At the r²SCAN + Kubo-Greenwood on PBEsol geometries level, randomly placed Ge atoms on Si sites in CoSi2 [Fm-3m] (2.9 per 100 lattice sites, or 4% of the Si sites, atoms at rest, averaged over directions) (remark: not checked against measurements; the extrapolation to zero broadening is over 20% unsure; unreliable and perhaps mostly an artifact, as the method gives even the perfect crystal a sizable resistivity) shows an electrical resistivity in the T → 0 limit of 0.98 uOhm cm and a residual electrical resistivity normalized by defect concentration of 0.34 μΩ cm per % of sites.